Calculated properties

[PBE+U] Eu2Os3Ga10 (P4/mbm, tetragonal): formation energy = -0.26 eV atom⁻¹